DFT results

When Li$_3$Zn$_2$SbO$_6$ (space group C2/m, #12) is calculated with DFT-r2SCAN, the calculated least direct gap is 3.50 eV.
We ran AMSET (on r2SCAN's bands) on BiSbTe$_2$S (space group R3m, #160) (remark: without piezoelectric scattering) and found that its mobility of electrons in the photodiode is 527.3 cm²/(V s) and its mobility of holes in the photodiode is 167.6 cm²/(V s).
When Zr$_3$TiN$_4$ (space group R-3m, #166) is calculated with r2SCAN with the coupling to phonons, the Sommerfeld coefficient γ in r2SCAN, with any correction for spin-orbit coupling is 11.96 mJ/(mol K²).
We ran r2SCAN+rVV10 on Y2GaS (space group Cmcm) (temperature: 300, grain: 1) and found that its share of the heat-carrying phonons' scattering that is by four-phonon collisions at 300 K by the Boltzmann equation in r2SCAN is 12.5 % and its free path beyond which half of the heat is carried at 300 K by the Boltzmann equation in r2SCAN is 48.3 nm.
We ran DD-r2SCANH with spin-orbit coupling on ZnIn$_2$SnO$_6$ (space group R3, #146) and found that its calculated band gap is 3.94 eV.
We ran DFT-r2SCAN on CaHgO$_2$ (space group R-3m, #166) and found that its density is 6.56 g/cm³, its energy above competing phases is -110 meV/atom and its cohesive energy is 3.98 eV/atom.
When B2 RuAl (space group Pm-3m) (gap: HSE06) is calculated with r2SCAN, with independent particles, the thickness for an optical density of 3 at 193 nm is 130 nm, the film's refractive index n at 193 nm is 2.26 and the film's extinction coefficient k at 193 nm is 0.80.
We ran DFT-r2SCAN on the (111) surface of A15 V$_3$Ge (space group Pm-3n, #223) and found that its work function is 3.99 eV.
When Cu$_2$CdSiSe$_4$ (space group Pmn2$_1$, #31) is calculated with DFT-HSE06, the lattice thermal conductivity along a at 300 K by the Boltzmann equation in HSE06 is 3.16 W/(m K), the lattice thermal conductivity along b at 300 K by the Boltzmann equation in HSE06 is 2.30 W/(m K), the lattice thermal conductivity along c at 300 K by the Boltzmann equation in HSE06 is 3.28 W/(m K), the free path beyond which half of the heat is carried at 300 K by the Boltzmann equation in HSE06 is 131.4 nm, the mean lattice thermal conductivity with one isotope of each element at 300 K by the Boltzmann equation in HSE06 is 2.95 W/(m K) and the share of the heat-carrying phonons' scattering that is by four-phonon collisions at 300 K by the Boltzmann equation in HSE06 is 13.7 %.
We ran DFT-r2SCAN on Sr$_3$Rh(CN)$_3$ (space group P6$_3$/m, #176) and found that its volume is 18.5 Å³/atom.
When AcBN$_2$ (space group P-1, #2) is calculated with DFT-r2SCAN, the shear modulus is 56 GPa and the Young's modulus is 146 GPa.
We ran DFT-r2SCAN on Mg$_3$MoO$_6$ (space group R-3, #148) (temperature: 300) and found that its lattice thermal conductivity in its best direction at 300 K by the Boltzmann equation in r2SCAN is 3.38 W/(m K), its mean lattice thermal conductivity with one isotope of each element at 300 K by the Boltzmann equation in r2SCAN is 3.28 W/(m K), its share of the heat-carrying phonons' scattering that is by four-phonon collisions at 300 K by the Boltzmann equation in r2SCAN is 8.8 %, its free path beyond which half of the heat is carried at 300 K by the Boltzmann equation in r2SCAN is 20.7 nm, its lattice thermal conductivity along a at 300 K by the Boltzmann equation in r2SCAN is 3.38 W/(m K) and its lattice thermal conductivity along b at 300 K by the Boltzmann equation in r2SCAN is 3.38 W/(m K).
We ran DFT-r2SCAN on KYGeS4 (space group P21, no. 4) and found that its energy of formation is -1.46 eV/atom.
When CaMgGeO$_4$ olivine is calculated with DFT-r2SCAN, the lattice thermal conductivity along a at 300 K by the Boltzmann equation in r2SCAN is 5.09 W/(m K), the lattice thermal conductivity along b at 300 K by the Boltzmann equation in r2SCAN is 7.41 W/(m K), the lattice thermal conductivity along c at 300 K by the Boltzmann equation in r2SCAN is 7.96 W/(m K), the free path beyond which half of the heat is carried at 300 K by the Boltzmann equation in r2SCAN is 44.1 nm, the mean lattice thermal conductivity with one isotope of each element at 300 K by the Boltzmann equation in r2SCAN is 6.93 W/(m K) and the share of the heat-carrying phonons' scattering that is by four-phonon collisions at 300 K by the Boltzmann equation in r2SCAN is 3.2 %.
When the (201) surface of Ta$_2$PtBe$_2$ (space group P4/mbm, #127) is calculated with DFT-r2SCAN, the work function is 4.66 eV.
When YPtGe$_2$ (space group Immm, #71) is calculated with DFT-r2SCAN, the bulk modulus is 123 GPa.
When LiNi$_2$Al$_8$ (space group P2$_1$/c, #14) is calculated with DFT-r2SCAN, the volume is 14.7 Å³/atom.
We ran DFT-r2SCAN on Tc$_4$FeAl$_5$ (space group Pmmm, #47) and found that its largest atomic moment is 2.57 μB, its magnetisation is 0.00 T, its size of the spin polarisation at Fermi level is 0.00 % and its lead of parallel spins over the best other order is -108 meV per magnetic atom.
When Ir$_2$InB$_2$ (space group I4/mmm, #139) is calculated with DFT-r2SCAN, the net moment is 0.00 μB/atom.
We ran DFT-HSE06 on La$_5$Os$_2$O$_{12}$ (space group C2/m, #12) and found that its net moment is 0.00 μB/atom.
We ran DFT-r2SCAN on Hf4MnN2 (space group Cmcm) and found that its shear modulus is 124 GPa and its Young's modulus is 301 GPa.
We ran DFT-r2SCAN on Zr$_2$Au$_2$In (space group P4/mbm, #127) and found that its volume is 20.6 Å³/atom.
We ran DFT-r2SCAN on SnGeSi$_2$ (space group I-42d, #122) and found that its net moment is 0.00 μB/atom.
When Mg2HgZnS4 (space group I-42m) is calculated with DFT-r2SCAN, the volume is 22.6 Å³/atom.